4H-BaRuO3 in P63/mmc, neutral Ba vacancy, site 2a at 0 0 0, Ba-rich / r²SCAN / defect formation energy: 6.3 eV
CuAu-ordered GaAlAs₂ in P4̄m2, Co_Ga center / r2SCAN with HSE06 band edges / unpaired electrons (charge 0): 2 / unpaired electrons (charge -1): 3
melilite-type Ba₂CoSi₂O₇(100) surface, top layer O, then Ba / r2SCAN+U / surface energy: 1.1 J/m²
Ag₂HgGeS₄ in I4̄2m, Ge_Hg center / HSE06 (remark: further charges may be stable) / transition level above valence band (+2/0): 0.59 eV / transition level below conduction band (+2/0): 0.64 eV
TiV₂O₄(100) surface in Fd3̄m, top layer Ti, then V₂O₄, from the bulk band edges / HSE06 / ionization potential: 3.8 eV
Dy₂CdS₄(111) surface in Fd3̄m, top layer half a layer of Dy, then Cd / r2SCAN+rVV10 / surface energy: 0.9 J/m²
aluminum nitride (AlN), Hf_Al-Si_Al complex / HSE06 (remark: the host may rearrange around Hf_Al–Si_Al(-2)) / transition level above valence band (-1/-2): 5.41 eV / transition level below conduction band (-1/-2): 0.19 eV
Wadsley–Roth Nb₉O₂₁(PO₄) in I4̄, Hᵢ center, defect formation energy minimized over growth conditions / r2SCAN with HSE06 band edges (remark: further charges may be stable; By its imaginary polar vibration the perfect crystal would distort at 0 K, and these numbers are for the undistorted form) / formation energy with Fermi level at valence band top (charge +1): -2.58 eV / formation energy with Fermi level at valence band top (charge -1): 5.25 eV